Task: estimate the MACE-MPA-0 (machine-learned potential) result for rhombohedral Sr2TlIO6 (R3, #146) (remark: without LO-TO splitting).
Answer: top zone-centre optical mode 644 cm⁻¹

Task: estimate the DFT-r2SCAN result for Zn3SSe2 (Cmc21) (remark: without LO-TO splitting).
Answer: top zone-centre optical mode 311 cm⁻¹

Task: estimate the DFT-r2SCAN result for rhombohedral Ga3AlP2Sb2 (R3m, #160) (lattice fixed to that of Ga3AlAs2Sb2) (remark: without LO-TO splitting).
Answer: top zone-centre optical mode 404 cm⁻¹

Task: estimate the DFT-HSE06 result for rhombohedral Zn3In2O6 (R3m, #160) (biaxial ε∥ = +1.5%, (0001) plane) (remark: without LO-TO splitting).
Answer: top zone-centre optical mode 665 cm⁻¹